crystal & space group & method & frequency of the most intense IR-active phonon [cm-1] & intensity of the strongest IR band [km/mol] & infrared intensity sum [km/mol] & wavenumber of the highest-lying longitudinal polar phonon [cm-1] \\
\hline
zirconium sulfide ZrS$_{2}$ & R$\bar{3}$m & r2SCAN+rVV10 and r2SCAN & 161 & 2397 & 2498 & 349 \\
Pd$_{3}$P$_{2}$Se$_{6}$S$_{2}$ & P$\bar{3}$m1 & r2SCAN+rVV10 and r2SCAN & 696 & 2208 & 2617 & 729 \\
FeInAlF6 & C2 & r2SCAN+U and HSE06 & 555 & 523 & 2672 & 644 \\
Ge$_{7}$Si$_{9}$ & Pm & DFT-r2SCAN & 150 & 1.22 & 12.1 & 492 \\
tungsten telluride WTe$_{2}$ & P$\bar{6}$m2 & r2SCAN+rVV10 and r2SCAN & 200 & 92.1 & 124 & 247 \\
GaAsO$_{3}$ & Cm & DFT-r2SCAN & 621 & 737 & 3347 & 775 \\
La$_{2}$(SeO$_{4}$)$_{3}$ & R$\bar{3}$c & DFT-r2SCAN & 857 & 5924 & 11810 & 976 \\
RuOF$_{3}$ & P2$_{1}$2$_{1}$2$_{1}$ & r2SCAN and HSE06 & 814 & 1186 & 3401 & 875 \\
lithium tantalum niobium oxide Li$_{8}$TaNb$_{7}$O$_{24}$ & R3 & DFT-r2SCAN & 580 & 16009 & 61255 & 893 \\
strontium indium oxide Sr$_{2}$In$_{2}$O$_{5}$ & C2/m & DFT-r2SCAN & 261 & 1496 & 5873 & 606 \\
Tl2Pt2O7 & Fd-3m & DFT-r2SCAN & 646 & 2629 & 4762 & 679 \\
monoclinic Tm2CuB4O10 & P21/c & r2SCAN and HSE06 & 1124 & 3659 & 15336 & 1303 \\
gadolinium iron aluminum sulfide Gd$_{3}$FeAlS$_{7}$ & P6$_{3}$ & r2SCAN and HSE06 & 199 & 1258 & 5847 & 497 \\
DySBr & Pmmn & r2SCAN+rVV10 and r2SCAN & 243 & 488 & 934 & 345 \\
barium tantalum oxide Ba$_{2}$Ta$_{2}$O$_{7}$ & Cmcm & DFT-r2SCAN & 157 & 2866 & 14311 & 869 \\
SrAg$_{2}$SnSe$_{2}$S$_{2}$ & C2 & r2SCAN+rVV10 and r2SCAN & 144 & 262 & 1666 & 363 \\
lanthanum zirconium sulfide La$_{2}$ZrS$_{5}$ & Pnma & DFT-r2SCAN & 193 & 726 & 4784 & 342 \\
MgSb$_{2}$Se$_{4}$ & C2/m & r2SCAN+rVV10 and r2SCAN & 132 & 656 & 2697 & 279 \\
gallium niobium oxide Ga$_{4}$NbO$_{8}$ & C2/m & r2SCAN and PBEsol+U & 393 & 2428 & 10659 & 804 \\
BaB2Se4 & Cccm & r2SCAN+rVV10 and r2SCAN & 528 & 1664 & 2541 & 623 \\
LiOH·H2O & C2/m & r2SCAN+rVV10 and r2SCAN & 3001 & 2477 & 5674 & 3736 \\
NH4CdCl3-type RbSnI$_{3}$ & - & r2SCAN+rVV10 and r2SCAN & 47 & 228 & 617 & 146 \\
vanadium fluoride V$_{2}$F$_{7}$ & C2/c & r2SCAN+U and HSE06 & 477 & 1164 & 4128 & 834 \\
layered perovskite Ca$_{2}$Nb$_{2}$O$_{7}$ & P2$_{1}$ & DFT-r2SCAN & 185 & 1228 & 15161 & 889 \\